[ωB97X-D3(BJ)] reactant complex (RC) of the protolysis Ga(OH)2F(g) + H2O(g) → Ga(OH)3(g) + HF(g), in the singlet electronic state: H-F distance (bond that the reaction forms) = 2.47 Å, H-F Mayer bond order (bond that the reaction forms) = 0.00
[ωB97X-D3(BJ)] the reactant complex of the gas-phase protolysis Nb(CH3O)F4 + CH3OH → Nb(CH3O)2F3 + HF, singlet: H-F distance (bond that the reaction forms) = 2.30 Å, H-F Mayer bond order (bond that the reaction forms) = 0.00
[ωB97X-D3(BJ)] addition channel of the gas-phase WO2Cl2 + HF reaction leading to WO(OH)Cl2F: H-F distance (broken bond, in the product) = 4.23 Å, H-F Mayer bond order (broken bond, in the product) = 0.00, W-F distance (new bond in the product) = 1.86 Å, W-F Mayer bond order (new bond in the product) = 1.00, H-O distance (new bond in the product) = 0.96 Å, H-O Mayer bond order (new bond in the product) = 0.93
[ωB97X-V] the product complex of the gas-phase protolysis Mo(CH3O)2F4 + CH3OH → Mo(CH3O)3F3 + HF, singlet: H-F distance (bond that the reaction forms) = 0.95 Å, H-F Mayer bond order (bond that the reaction forms) = 0.89